Calculated properties

InNiF6 (R-3) (+3% uniaxial strain along [0001]) was studied in DFT-PBEsol (remark: doubtful; without LO-TO splitting), where its highest-frequency Γ mode without LO–TO splitting equals 565 1/cm.
Within DFT (r2SCAN), Cs2AgTlCl5F (I4mm) is found to have an E_form of -1.61 eV/atom.
Within DFT (LDA), scheelite-type yttrium vanadate is found to have an energy per atom referenced to the I41/amd structure of 10.97 meV per atom.
BaMgSe2 (Cmcm) was studied in DFT-PBEsol, where its E_form equals -1.63 eV/atom.